compound	system	functional	remark	result
CH<sub>3</sub>NC(CH)N adsorbed on the Al/Cu-terminated (101) surface of θ-CuAl<sub>2</sub>	-	RPBE//rev-vdW-DF2	the same calculation in rev-vdW-DF2 missed its lab check	formation energy relative to CH<sub>4</sub>(g), NH<sub>3</sub>(g) and H<sub>2</sub>(g) 4.54 eV
SiH<sub>3</sub> adsorbed on Ru(0001) already carrying 5.9 Cl adatoms per square nanometre	1.02 nm² surface supercell	rev-vdW-DF2	this method missed its lab check on clean surfaces	energy of formation from SiH<sub>4</sub>(g) and H<sub>2</sub>(g) -1.75 eV; adsorption energy relative to that on the clean surface (positive = destabilized) 0.85 eV
O vacancy near the a-Al<sub>2</sub>O<sub>3</sub>/ZnO(11-20) interface	5.5 Å into the ZnO from interface 1, at a site bonded to 4 Zn, Fermi level at the VBM of ZnO, against O2 molecules	r²SCAN	one site in one model; not checked against measurements	defect formation energy E<sub>f</sub> for q = +2 2.71 eV; defect formation energy E<sub>f</sub> for q = +1 3.65 eV; defect formation energy E<sub>f</sub> for q = 0 4.03 eV
CHCC adsorbed on the Ir(100) surface	-	optB88-vdW//rev-vdW-DF2	the same calculation in rev-vdW-DF2 missed its lab check	energy of formation from CH<sub>4</sub>(g) and H<sub>2</sub>(g) 3.83 eV
SiH2CH3 adsorbed on Si-terminated tetragonal MoSi2(112) precovered with 16.9 Si per nm²	1.24 nm² cell	r2SCAN+rVV10//rev-vdW-DF2	the same calculation in rev-vdW-DF2 missed its lab check on clean surfaces; the surface itself rearranges; the layer rearranges into a lower form than its reference	formation energy relative to CH<sub>4</sub>(g), SiH<sub>4</sub>(g) and H<sub>2</sub>(g) -0.82 eV; adsorption energy relative to that on the clean surface (positive = destabilized) -0.15 eV
O interstitial near the SiO<sub>2</sub>/4H-SiC(11-20) interface	on the amorphous SiO<sub>2</sub> side of interface 1 at 0.8 Å, 2 Si neighbours in the +1 state and 2 Si in the -2 state, Fermi level at the valence-band maximum of 4H-SiC, isolated O<sub>2</sub> molecules as reservoir	HISS	one site in one model; its rebonding leaves an atom further out short of a bond; the defect moves or rebonds away from this site; not converged with the cell's size; its depth differs with its charge; not checked against measurements	defect formation energy E<sub>f</sub> for q = -2 3.48 eV
H_O centre in a-In<sub>2</sub>O<sub>3</sub> computed in 150-atom cells	mean across sites, E<sub>F</sub> at CBM, reservoirs ½O<sub>2</sub> and ½H<sub>2</sub>	HSE06	a learned potential made the glass; not checked against measurements	E^f (q = +1) 2.27 eV
interstitial H near the interface of orthorhombic Hf0.5Zr0.5O2(100) on amorphous Al2O3	0.9 Å into the orthorhombic Hf0.5Zr0.5O2 from interface 2, bonded to 1 O at charge +1, bonded to 1 Al + 1 Hf + 1 Zr at charge -1, Fermi level at the VBM of orthorhombic Hf0.5Zr0.5O2, against H2 molecules	HISS	one site in one model; not checked against measurements	defect formation energy E<sub>f</sub> for q = +1 -3.38 eV; defect formation energy E<sub>f</sub> for q = -1 5.39 eV
CH on Ru/Si-terminated CsCl-type RuSi(110) precovered with 14.4 Si atoms per square nanometre	0.97 nm² surface supercell	RPBE//rev-vdW-DF2	the same calculation in rev-vdW-DF2 missed its lab check on clean surfaces; the surface itself rearranges; an adsorbed state may be short-lived	energy of formation from CH<sub>4</sub>(g) and H<sub>2</sub>(g) 0.91 eV; adsorption energy relative to that on the clean surface (positive = destabilized) -1.13 eV
F on O's site in amorphous InGaZnO4	at an O site originally bonded to Ga at 1.82 Å, Zn at 2.01 Å, In at 2.11 Å, Fermi level at the conduction band minimum, against ½F2 and ½O2	HSE06 (relaxed in HSE06)	a learned potential made the glass; not checked against measurements; one site in one model; includes a lasting rearrangement of the glass	E^f (q = +1) -0.66 eV
Ti_Al near the a-Al<sub>2</sub>O<sub>3</sub>/a-InGa<sub>3</sub>Zn<sub>2</sub>O<sub>8</sub> interface	0.0 Å into the amorphous InGa3Zn2O8 from interface 1, at a site bonded to 5 O, Fermi level at the VBM of amorphous InGa3Zn2O8, against hcp Ti and fcc Al	r²SCAN	one site in one model; not checked against measurements	defect formation energy E<sub>f</sub> for q = +1 -2.10 eV
BF<sub>2</sub> adsorbed on the Rh(100) surface	-	optB88-vdW//rev-vdW-DF2	the same calculation in rev-vdW-DF2 missed its lab check	formation energy relative to HF(g), BH<sub>3</sub>(g) and H<sub>2</sub>(g) -3.72 eV